{"compound": "tetragonal CsCa4P2As", "space_group": "P4/mmm", "method": "LDA", "remark": "doubtful: it includes the strain energy of another functional's geometry", "formation energy [eV/atom]": -0.92}
{"compound": "tetragonal NaInO2", "space_group": "I-42d", "method": "LDA", "volume [Å³/atom]": 14.7}
{"compound": "PtTe", "space_group": "R3m", "method": "LDA", "remark": "doubtful: it includes the strain energy of another functional's geometry", "formation energy [eV/atom]": -0.26}
{"compound": "hexagonal PtAu", "space_group": "P63/mmc", "method": "SG4", "resistivity times mean free path, ρλ (in the basal plane) [10⁻¹⁶ Ω m²]": 7.304, "resistivity times mean free path, ρλ (along c) [10⁻¹⁶ Ω m²]": 11.75}
{"compound": "rhombohedral ScGa2Al2N5", "space_group": "R3m", "method": "PET-OMat-S (machine-learned potential)", "volume [Å³/atom]": 11.9}
{"compound": "tetragonal Ca2In", "space_group": "I4/mmm", "method": "rSCAN", "density of states within about 0.2 eV of the Fermi level [states/eV per atom]": 0.619, "mean Fermi velocity [10⁵ m/s]": 6.100}
{"compound": "tetragonal Zr2AuAs4", "space_group": "P-4m2", "method": "PBEsol", "remark": "without LO-TO splitting", "highest zone-center phonon frequency [cm-1]": 231}
{"compound": "monoclinic Cd2TiO4", "space_group": "C2/m", "method": "r2SCAN+rVV10", "formation energy [eV/atom]": -2.13}
{"compound": "orthorhombic InGaSb2", "space_group": "Pmm2", "method": "r²SCAN", "volume [Å³/atom]": 25.7}
{"compound": "orthorhombic Mo4RhPt3", "space_group": "Amm2", "method": "PBEsol", "formation energy [eV/atom]": -0.34}
{"compound": "tetragonal LuTiGe", "space_group": "P4/nmm", "method": "PBEsol", "resistivity times mean free path, ρλ (along c) [10⁻¹⁶ Ω m²]": 46.70}
{"compound": "orthorhombic PtTiCu2", "space_group": "Cmmm", "method": "HISS", "remark": "without LO-TO splitting", "highest zone-center phonon frequency [cm-1]": 249}
{"compound": "triclinic NaAgCdSiS2Se2", "space_group": "P1", "method": "PBEsol", "formation energy [eV/atom]": -0.59}
{"compound": "ThCr2Si2-type SrCo2Si2", "space_group": "I4/mmm", "system": "+1% biaxial strain parallel to (001), zero out-of-plane strain", "method": "HSE06", "theoretical band gap [eV]": 0.00}
{"compound": "Ti4TaCo3", "space_group": "P4/mmm", "system": "+0.8% uniaxial strain along [110]", "method": "EAM (force field)", "volume [Å³/atom]": 15.2}
{"compound": "orthorhombic InAl3N4", "space_group": "Amm2", "system": "under uniaxial strain of -2.4% in the [100] direction", "method": "r²SCAN", "longest distance from Al to its first shell of neighbours [Å]": 1.978, "mean transverse strain [%]": 0.585}
{"compound": "H2Pb2SOI2", "space_group": "Cm", "method": "r²SCAN", "mean electron effective mass [m_e]": 0.37}
{"compound": "orthorhombic Ag2GeSe2Te", "space_group": "Cmc21", "method": "PET-OMat-S (machine-learned potential)", "remark": "without LO-TO splitting", "highest zone-center phonon frequency [cm-1]": 261}
{"compound": "tetragonal Sr2MnSnO6", "space_group": "I4/m", "system": "biaxially strained by -1.2% in the (001) plane", "method": "DD-r2SCANH", "theoretical band gap [eV]": 2.54}
{"compound": "monoclinic Be2Zn2TeSe3", "space_group": "Pm", "method": "r²SCAN", "static dielectric constant": 8.9}
{"compound": "monoclinic Rb2KTlI4", "space_group": "P2/m", "system": "under uniaxial strain of -2.4% in the [100] direction", "method": "HSE06", "theoretical band gap [eV]": 4.26}
{"compound": "trigonal Mg2Be4S3Se3", "space_group": "P3m1", "method": "r²SCAN", "theoretical smallest direct gap [eV]": 4.107}
{"compound": "Mg6GaAl", "space_group": "Amm2", "method": "r²SCAN", "volume [Å³/atom]": 20.5}
{"compound": "CdMg2Zn2STe4", "space_group": "Cm", "method": "HSE06", "volume [Å³/atom]": 29.9}
{"compound": "tetragonal TaNbCu3Al3", "space_group": "P4mm", "method": "r2SCAN+SOC", "formation energy [eV/atom]": -0.07}
{"compound": "trigonal SiS2", "space_group": "P3221", "system": "pressure: 3 GPa", "method": "LDA", "theoretical smallest direct gap [eV]": 1.979}
{"compound": "Sc2PdLi", "space_group": "Immm", "method": "PBEsol", "volume [Å³/atom]": 17.9}
{"compound": "triclinic CaBO3", "space_group": "P1", "method": "PBEsol", "formation energy [eV/atom]": -2.48}
{"compound": "cubic TaRh2Zn", "space_group": "Fm-3m", "method": "PET-OMAD-S (machine-learned potential)", "volume [Å³/atom]": 14.4}
{"compound": "triclinic CuV2O6", "space_group": "P-1", "system": "under uniaxial strain of -1% in the [001] direction", "method": "r²SCAN", "theoretical band gap [eV]": 1.35}
{"compound": "tetragonal LaTi2PdRh", "space_group": "I4mm", "method": "MS-B86bl", "volume [Å³/atom]": 20.3}
{"compound": "trigonal CaAlGeH", "space_group": "P3m1", "method": "SevenNet-l3i5 (machine-learned potential)", "bulk modulus [GPa]": 47}